cobalt nickel oxide (CoNiO4), nanosheet, uniaxially strained by -2% along a shortest lattice vector by PBEsol -> WF 7.62 eV
WTaS4, sheet by PBE -> WF 5.85 eV
SnWS2Se2, nanosheet by HSE06 (remark: doubtful: this k-mesh is coarse for a metal) -> WF 5.84 eV
TaSnS2Te2, nanosheet by PBEsol+SOC -> WF 4.94 eV
PtSeTe, nanosheet by LDA (remark: doubtful) -> WF 5.28 eV
TiSe2, sheet by PBE -> WF 5.34 eV
NbWS4, sheet, on the lattice of NbWSe4 by PBE -> WF 6.03 eV
ordered ReS1.5Se0.5, nanosheet by RPBE (remark: doubtful) -> WF 4.53 eV